Calculated properties

AlN in F-43m, cubic, -3% biaxial strain in the (001) plane by r2SCAN → energy relative to the unstrained cell 19.67 meV/atom, mean in-plane stress, positive in tension -10.34 GPa
Al4N2PSb in Pm, +1.5% uniaxial strain along [001] by SevenNet-0 (machine-learned potential) → energy relative to the unstrained cell 0.975 meV/atom, uniaxial stress, positive in tension 1.228 GPa
CsAgHfF₆ in P312, trigonal, +6.75% shear strain between [1-100] and [11-20] by PET-OMat-S (machine-learned potential) → energy relative to the unstrained cell 1.559 meV/atom, shear stress 0.328 GPa
D022 TaAl3 in I4/mmm, -0.5% biaxial strain in the (100) plane by PET-OMat-S (machine-learned potential) → energy relative to the unstrained cell 0.566 meV/atom, mean in-plane stress, positive in tension -1.162 GPa
Ag₂ZnPbS₄ in I-4, tetragonal, -0.5% biaxial strain in the (001) plane by r2SCAN → energy relative to the unstrained cell 0.173 meV/atom, mean in-plane stress, positive in tension -0.238 GPa
HfSn₄S₆Se₄ in P3m1, trigonal, +1.5% biaxial strain in the (0001) plane by rVV10 → energy relative to the unstrained cell 4.123 meV/atom, mean in-plane stress, positive in tension 1.745 GPa
MnTe in Cmc2₁, orthorhombic, +1.2% biaxial strain in the (100) plane by SevenNet-0+D3(BJ) (machine-learned potential) (remark: doubtful) → energy relative to the unstrained cell 1.441 meV/atom, mean in-plane stress, positive in tension 0.628 GPa
Pb₃Sn₂Se₄Te in R3m, rhombohedral, +2.25% shear strain between [0001] and [1-100] by LDA → energy relative to the unstrained cell 2.188 meV/atom, shear stress 1.131 GPa
ordered In₀.₂₅Ga₀.₂₅Al₀.₅N in P-42m, tetragonal, +1% biaxial strain in the (001) plane by PBEsol+D3(BJ) → energy relative to the unstrained cell 1.409 meV/atom, mean in-plane stress, positive in tension 2.110 GPa
Ga2PSb in R3m, -2.4% biaxial strain in the (0001) plane by r2SCAN → energy relative to the unstrained cell 13.66 meV/atom, mean in-plane stress, positive in tension -3.898 GPa
Y2ScInN4 in P4/mmm, +1.5% biaxial strain in the (001) plane by vdW-DF3-opt1 → energy relative to the unstrained cell 6.335 meV/atom, mean in-plane stress, positive in tension 5.075 GPa
LaTaO₄ in I4₁/a, tetragonal, +1.2% biaxial strain in the (001) plane by PBEsol → energy relative to the unstrained cell 3.125 meV/atom, mean in-plane stress, positive in tension 2.960 GPa
NaAuBaTeSe in P2, -1.6% uniaxial strain along [010] by MACE-MPA-0 (machine-learned potential) → energy relative to the unstrained cell 0.527 meV/atom, uniaxial stress, positive in tension -0.314 GPa
InAl3Sb4 in Pmm2, -1.6% uniaxial strain along [100] by LDA → energy relative to the unstrained cell 1.844 meV/atom, uniaxial stress, positive in tension -1.231 GPa
ordered Ga₀.₇₅Al₀.₂₅N in I-42m, tetragonal, -4.5% uniaxial strain along [001], other dimensions held by CHGNet 0.3.0 (machine-learned potential) → energy relative to the unstrained cell 18.14 meV/atom, uniaxial stress, positive in tension -11.08 GPa
SrCaPt₂Ga in Imm2, orthorhombic, -1% biaxial strain in the (010) plane by SevenNet-0 (machine-learned potential) → energy relative to the unstrained cell 1.039 meV/atom, mean in-plane stress, positive in tension -0.731 GPa